Simulation summary

## phosphorus(III) iodide (space group R-3)
PET-OMAD-S+D3(BJ) (machine-learned potential) results
V/N: 31 Å^3/atom

## La5Pb3Cl (space group P6_3/mcm)
r2SCAN meta-GGA results
calculated E_LUMO − E_HOMO: 0.000 eV

## In2CO (space group R3m), (11-20) surface, film thickness 7.4 Å
GGA-PBE results
electron affinity (EA): 4.7 eV

## HfTi2Nb3CN5 (space group Cm)
PW91 results
remark: doubtful: it includes the strain energy of another functional's geometry
E_form: -1.3 eV atom⁻¹

## ordered W0.5Mo0.5B2 (space group P-3m1), neutral V_{Mo}, 48-site supercell
GGA-PBEsol results
mean outward relaxation of the nearest neighbours around the defect: -0.043 Å
largest host-atom relaxation distance: 0.081 Å

## scheelite-type lead tungsten oxide, (001) surface, film thickness 11.9 Å
r2SCAN meta-GGA results
surface energy σ: 0.3 J m⁻²

## ordered W0.5Mo0.5S2, 2D sheet
GGA-PBE results
unit-cell parameter a: 3.187 Å
unit-cell parameter b: 5.521 Å
distance between the outermost atomic planes: 3.134 Å

## molybdenum diarsenide (space group C2/m), (100) surface, film thickness 15.8 Å
PET-OMAD-S (machine-learned potential) results
surface energy σ: 1.3 J m⁻²